Computed values

PBEsol on r2SCAN geometries predicts that the recoil ejection of Hf from the surface of initially bare monoclinic HfO2(-111), then modified (O replaced by 2 Cl: 0.8 per nm²) (kick along the outward normal to the Hf atom, which has 5 Hf-O and 2 Hf-Cl bonds to the surface and lies 1.77 Å below the highest atom, 1.31 nm² cell at 0 K) (remark: not checked against measurements) has a ΔE for removal of neutral Hf to infinity (all atoms frozen) of 24.59 eV.
HSE06 on r2SCAN geometries predicts that the recoil ejection of Cl from the surface of Si0.5Ge0.5(100)-(2×1) with one H on each dimer atom, then H replaced by Cl at 3.3 per nm² (momentum imparted along the outward normal to the topmost atom, Cl, held to the surface by 1 Cl-Si bond, 1.22 nm² surface cell at 0 K) (remark: not checked against measurements) has a ΔE for removal of neutral Cl to infinity (all atoms frozen) of 4.16 eV.
r2SCAN+rVV10 on r2SCAN geometries gives the recoil ejection of AlCl2 from the surface of initially adsorbate-free Al(100) slab with Cl added at an areal density of 18.9 nm⁻² (surface-normal impulse toward the vacuum on all of AlCl2, linked to the slab by 2 Al–Cl bonds, its Al located 1.30 Å below the uppermost atom, 1.27 nm² cell at 0 K) (remark: the same calculation in r2SCAN missed its lab check on differences between elements' cohesive energies) a rigid separation energy of neutral AlCl2 from the surface (no atoms relaxed) of 2.78 eV.
r2SCAN+rVV10 on r2SCAN geometries predicts that the recoil ejection of F from the surface of initially adsorbate-free W(110) slab with F added at an areal density of 4.7 nm⁻² (momentum imparted along the outward normal to F lying 0.12 Å below the uppermost atom and held to the surface by 3 F-W bonds, 0.85 nm² surface cell at 0 K) (remark: the same calculation in r2SCAN missed its lab check on differences between elements' cohesive energies) has a ΔE for removal of neutral F to infinity (all atoms frozen) of 5.26 eV.